Computed values

| Formula | Case | Method | Remark | Result |
|---|---|---|---|---|
| low-cristobalite SiO2 (101) facet terminated by single silanols at 4.9/nm² | N atom (in C12H31GaN3; bonded to 2 C and Ga; accepting an H bond from O) of reacted Ga(NEt2)3 (turned into C12H31GaN3 (with H from the slab, on O)), adsorbed at an areal density of 0.61/nm² | PBEsol ΔSCF on r²SCAN+rVV10 geometries | its lab check passed, but had no case like this; other products may be lower | N 1s binding energy (referenced to the vacuum level of the adsorbate-free surface, calibrated to one measured line) 403.83 eV |
| bare m-HfO2(-111) surface | N atom (bonded to 2 C and Zr; one of 2 alike) of intact adsorbed Zr(NMe2)4, adsorbed at an areal density of 0.76/nm² | PBEsol ΔSCF on r²SCAN+rVV10 geometries | its lab check passed, but had no case like this | N 1s binding energy (referenced to the vacuum level of the adsorbate-free surface, calibrated to one measured line) 402.64 eV |
| bare Mo(110) surface | N atom (in C8H20N2Si; bonded to 2 C and Si, and to Mo of the surface) of reacted SiH2(NEt2)2 (split into C8H21N2Si (on Mo) and H (on Mo)), adsorbed at an areal density of 0.65/nm² | PBEsol ΔSCF on r²SCAN+rVV10 geometries | its lab check passed, but had no case like this; other products may be lower | N 1s binding energy (referenced to the Fermi level, calibrated to one measured line) 398.94 eV |
| bare Ir(111) surface | N atom (in C2H6N; bonded to 2 C, and to Ir of the surface) of the adsorbed product of the step Ti(NMe2)3* → Ti(NMe2)2* + NMe2* (earlier: Ti(NMe2)4 dissociates at its bond to NMe2), adsorbed at an areal density of 0.98/nm² | r²SCAN ΔSCF on r²SCAN+rVV10 geometries | its lab check passed, but had no case like this; the product may have lower forms | N 1s binding energy (referenced to the Fermi level, calibrated to one measured line) 397.35 eV |
| β-Si3N4(0001) slab terminated by 6.0 NH2 and 6.0 NH per square nanometer of surface | surface N atom (bonded to H and Si, and to Sb of the adsorbate; accepting an H bond from N, donating an H bond to N; level with the adsorbate-free surface's top heavy atom) beside the adsorbed product of the step N-H* + Sb(NMe2)3 → N-Sb(NMe2)2* + HNMe2, adsorbed at an areal density of 0.67/nm² | r²SCAN ΔSCF on r²SCAN+rVV10 geometries | its lab check passed, but had no case like this; the product may have lower forms; less sure, as electrons probably drifted into a level that the hole pulls down | N 1s binding energy (referenced to the vacuum level of the adsorbate-free surface, calibrated to one measured line) 401.03 eV; ΔBE(N 1s) vs. the substrate peak 0.61 eV; N 1s XPS shift due to final-state effects, measured from the substrate's own peak -0.04 eV |
| hydroxylated wurtzite ZnO(0001), with 5.6 bridging OH per nm² | N atom (bonded to 2 C and Si, and to Zn of the surface; one of 2 alike) of intact adsorbed SiMe2(NMe2)2, coverage 0.92 per nm² | PBEsol ΔSCF on r²SCAN+rVV10 geometries | its lab check passed, but had no case like this; the slab has an unscreened polarization field; the slab's own field lowers the top's lines by roughly 0.2 eV against the substrate's; a bond of the surface opens | N 1s binding energy (referenced to the vacuum level of the adsorbate-free surface, calibrated to one measured line) 402.44 eV |